[PBEsol] YAgSe2 (yttrium silver selenide) (R-3m): volume = 23.0 Å³/atom